Calculated properties

According to r²SCAN, hexagonal SrAs2O6 (P63/mcm) has a m_e* in the ab plane of 0.45 m_0 and an effective electron mass in the c direction of 0.62 m_0. According to r²SCAN, orthorhombic Ni3Zn2Ge (Cmmm) has a modulus of elasticity in shear of 42.2 GPa, a Young's modulus E of 117 GPa, a ν of 0.38, a ρ of 8.90 g/cc, a bulk modulus of 167 GPa and a universal anisotropy index (5G_V/G_R + K_V/K_R − 6) of 10.